Simulation summary

Pt(MeCp)Me3 adsorbed on GaN(0001), with OH on three in four of the top Ga atoms and H2O on the rest, coverage 0.95 per nm², intact | r²SCAN+rVV10 (remark: the slab has an unscreened polarization field; the surface is metastable, as it has a lower form) | shortest non-bonded adsorbate H to surface H distance 1.99 angstrom | largest Pt-C bond length change upon adsorption -0.015 angstrom